Computed values

| Formula | Space group | System | Theory | Remark | Electron affinity [eV] |
|---|---|---|---|---|---|
| hexagonal diamond Si | P63/mmc | (10-11) surface, 4.4 Å film, hydrogen-capped | TASK | - | 2.93 |
| SrPdTe | #109 | (110) face, slab thickness = 4.7 Å | r2SCAN | - | 3.12 |
| AgCdInSe<sub>3</sub> | #8 | (010) face, slab thickness = 10.7 Å | PBEsol | - | 4.57 |
| Hg<sub>2</sub>Zn<sub>2</sub>STe<sub>3</sub> | #8 | (010) face, slab thickness = 8.7 Å | r2SCAN | - | 4.07 |
| Cu<sub>2</sub>AlBSe<sub>4</sub> | #82 | (100) face, slab thickness = 8.1 Å | HSE06 | doubtful: the cells may differ in a second way, such as a distortion that only some of them made, so their differences needn't come from the stated change | 3.84 |
| KLaS<sub>2</sub> | #166 | (11-20) face, slab thickness = 12.7 Å | mBEEF | - | 1.86 |
| ZnCN<sub>2</sub> | #166 | (11-20) face, slab thickness = 9.7 Å | r2SCAN | - | 3.34 |
| InSbSeTe<sub>2</sub> | #166 | ultrathin sheet, 2L | r2SCAN+rVV10 | - | 4.28 |
| BeZn2STe2 | P63mc | (10-10) surface, 10.4 Å film | r2SCAN+rVV10+SOC | - | 3.54 |
| InTaO<sub>4</sub> | #12 | (001) face, slab thickness = 13.2 Å | vdW-DF-cx | - | 5.99 |
| CaSiN2 | I-42d | (110) surface, 9.2 Å film | HSEsol | - | 1.30 |
| AcHO<sub>2</sub> | #4 | (100) face, slab thickness = 4.2 Å | rMGGAC | - | 0.94 |
| Pb<sub>4</sub>SnS<sub>5</sub> | #87 | (110) face, slab thickness = 13.1 Å | r2SCAN | - | 3.11 |
| wolframite-type ScTaO<sub>4</sub> | - | (110) face, slab thickness = 11.0 Å | HSE06 | - | 2.55 |
| BaScAuSe<sub>3</sub> | #11 | (010) face, slab thickness = 10.2 Å | r2SCAN+SOC | - | 3.84 |
| RbScO2 | I-42d | (110) surface, 4.2 Å film | r2SCAN | - | 1.37 |
| LaBiO<sub>2</sub>Se | #11 | (110) face, slab thickness = 10.3 Å | HSE12s | - | 2.77 |
| RbHgBr<sub>3</sub> | #12 | (110) face, slab thickness = 8.3 Å | MS0 | - | 3.86 |
| Ba2CoB2O6 | C2/m | (100) surface, 12.5 Å film | PBEsol | not the ground state | 2.67 |
| SnGeTe<sub>2</sub> | #43 | (100) face, slab thickness = 19.4 Å | SCAN | - | 4.31 |
| LaH<sub>2</sub>I | #164 | ultrathin sheet, 1-layer-thick film | HSE06+D3 | - | 3.43 |
| HgZn<sub>4</sub>Te<sub>5</sub> | #160 | (11-20) face, slab thickness = 6.5 Å | r2SCAN | - | 3.59 |
| orthorhombic CaPbO<sub>3</sub> | - | (001) face, slab thickness = 8.5 Å | PBEsol | - | 5.36 |
| La2CoPtO6 | P21/c | (010) surface, 11.6 Å film | HISS | - | 4.20 |
| In<sub>2</sub>Ga<sub>4</sub>Te<sub>5</sub>Se | #8 | ultrathin sheet, 2L | HSE06+D3(BJ) | doubtful | 3.43 |
| SbP5 | P21/m | (001) surface, 10.8 Å film | PBEsol+D3(BJ) | - | 4.54 |
| Ga<sub>3</sub>N<sub>2</sub>P | #44 | (100) face, slab thickness = 10.2 Å | BEEF-vdW | - | 4.23 |
| GeBiSbTe4 | C2/m, monoclinic | 2D sheet, 1 layer | r2SCAN+rVV10 | - | 4.18 |
| Ca<sub>4</sub>GeS<sub>5</sub> | #79 | (100) face, slab thickness = 13.3 Å | r2SCAN | - | 1.98 |
| K<sub>2</sub>PbSnAs<sub>2</sub> | #156 | (11-20) face, slab thickness = 8.4 Å | HISS+SOC | - | 2.60 |
| La2ZnTiO6 | P21/c | (010) surface, 8.4 Å film | BEEF-vdW | - | 3.01 |
| ZnPS3 | - | sheet | r2SCAN | - | 3.23 |